Computed values

InAlO3 in #194 / LAK / hole mass (harmonic mean over directions): 1.534 m_e